Computed values

Crystal  Symmetry  Theory  Remark  Result
P$\bar{3}$m1 ZrS$_{2}$(0001)/P3$_{1}$21 GaPO$_{4}$(0001) interface  -  r²SCAN+rVV10  -  interfacial work of separation 0.322 J/m2; shortest interatomic distance across the interface 2.49 Å; potential step due to the interface dipole -1.14 eV
Zr$_{5}$Te$_{4}$(120)  I4/m  r2SCAN  -  surface formation energy 0.63 J/m2
Fm$\bar{3}$m Pt(100) deposited on P4/nmm SrHCl(001)  -  r²SCAN+rVV10 with HSE06 band edges  this method failed a lab check: a barrier's change between two metals on one substrate  φ$_{Bn}$ 2.72 eV; φ$_{Bp}$ 2.32 eV
TiN(001) on ZnO(10−10) (wurtzite structure)  -  r²SCAN+rVV10 with HSE06 band edges  -  φ$_{Bn}$ -0.588 eV